DFT results

TiIr4Al3 (space group I4/mmm)
functional: DFT (LDA)
remark: doubtful: it includes the strain energy of another functional's geometry
formation energy: -1.02 eV atom⁻¹

Zn5S4Te (space group R3m)
functional: PBEsol+D3(BJ)
formation energy: -0.66 eV atom⁻¹

LaPt4Zn (space group P-6m2)
functional: PET-MAD-S 1.6 (machine-learned potential)
bulk elastic modulus: 166 GPa

CdIr2Sn2 (space group P-3m1), +3% biaxial strain parallel to (0001)
functional: DFT (PBEsol)
electronic DOS in a window of about ±0.2 eV centered on the Fermi energy: 0.504 states/eV per atom
total energy per atom referenced to zero strain: 18.14 meV per atom
mean biaxial stress (tension positive): 5.093 GPa

Hg2Mg3S4Se (space group R3m)
functional: mBEEF
harmonic average of the effective mass of holes over crystal directions: 0.337 m0

delafossite AgAlO2 (space group R-3m), -2.25% uniaxial deformation along [1-100], cell otherwise fixed
functional: mTASK
computed direct gap E_g,dir: 3.870 eV

Sn2PbSi5 (space group P-42m)
functional: SevenNet-0 (machine-learned potential)
formation energy: 0.29 eV atom⁻¹

Ga4AlPSb4 (space group R3m)
functional: hybrid DFT (HSE06)
formation energy: -0.26 eV atom⁻¹